Compound; Space group; System; Functional; Result
Al3GaPSb3(11-20) surface; R3m, no. 160; 8.5 Å film; LDA; ionization energy 5.13 eV
Nb-W-Mo compound Nb3WMo2; -; (001)-oriented film, about 14 Å thick ({110} on the underlying cubic axes); GGA-PBEsol; work function 4.65 eV